Calculated properties

| Crystal | Space group | System | Method | Result |
|---|---|---|---|---|
| CrKS7Sb2 | C2, no. 5 | - | DFT (PBEsol) | hole effective mass (harmonic mean over directions) 3.673 m₀; maximum local spin moment 2.703 μB |
| Al2AsN | P3m1, no. 156 | - | DFT (PBE) | mean atomic volume 16.3 Å³/atom |
| MgS | P63mc | Sb substituting for S (site 3 of 4), 3.12% Sb | DFT (PBEsol) | lattice parameter a 4.008 Å; c 26.27 Å; average bond length at the dopant site (4 nearest neighbors) 2.724 Å; volume change per atom 1.308 % |
| Mo2S2Se4W | Cm, no. 8 | two-dimensional crystal, 1 layer | optB88-vdW | ionization potential (IP) 5.59 eV |